{"compound": "Ru on the Si site at the coincidence interface between tetragonal MoSi2(110) and Ti-terminated TiN(111)", "system": "solute at its lowest-energy site, one per 0.71 nm², with TiN strained 0.9% and 0.6% to fit a 4:9 surface-cell match at 0.1° rotation", "method": "r²SCAN", "remark": "an idealized interface, with no sites tried inside the TiN; may not be fully relaxed", "atomic volume of the Ru solute (Voronoi) [Å³]": 14.4}